{"compound": "(111) facet of CdF2", "system": "reaction Cd(C2H5)* + F* → Cd vacancy + CdF(C2H5)(g) at a top Cd atom (originally bonded to 7 F), surface area of 1.50 nm² per cell", "method": "r2SCAN+rVV10", "remark": "not checked against measurements; a state may be metastable", "desorption energy of the volatile etch product [eV]": 3.15}